Computed values

Compound	Space group	Case	Method	Remark	Result
InF₃(011̄2) surface	-	top In atom (originally bonded to 6 F) carrying 2 N2H4, in-plane supercell area: 1.17 nm2	r2SCAN+rVV10	a state may be metastable	Bader partial charge on the indium atom 2.08 e; total Bader charge of the ligands 0.54 e; displacement of the In atom toward the vacuum 1.33 Å; shortest In-surface bond distance, d_min 2.11 Å; number of remaining In–surface bonds 3
Aurivillius-phase SrBi2Ta2O9	Cmc21	In on Ta's site	r²SCAN	this charge state isn't settled	indium Bader net charge at a total defect charge of -2 2.02 e